Computed values

Q: What does PET-OMat-S (machine-learned potential) give for cadmium cobalt oxide (CdCoO2) (space group R-3m)?
A: The shear modulus (Hill average) is 48.74 GPa, the Young's modulus (Hill average) is 131.0 GPa, the elastic constant C11 is 205.6 GPa, the elastic constant C12 is 113.7 GPa, the elastic constant C13 is 102.9 GPa and the elastic constant C33 is 210.4 GPa.

Q: What does DFT-PBE give for a slab cut parallel to the (001) plane of zirconium oxide (ZrO2) (thickness ≈ 14 Å, Se substituted for the outermost O)?
A: The calculated band gap is 1.72 eV.

Q: What does PW91 give for monoclinic HfO2(010) (slab thickness = 5.2 Å) (remark: doubtful: the cell's symmetry or starting geometry may have kept it from a lower structure)?
A: The electron affinity is 2.06 eV.
In experiments on HfO2 (phase not stated), the electron affinity is 2.5 eV.

Task: estimate the DFT-PBE result for a neutral Si vacancy (next to 2 Co, 2 Ni and 6 Si) in CoNi3Si8 (space group Cmmm) (24-atom cell).
Answer: mean outward shift of the defect site's first shell of neighbours -0.005 Å and largest shift of a host atom 0.060 Å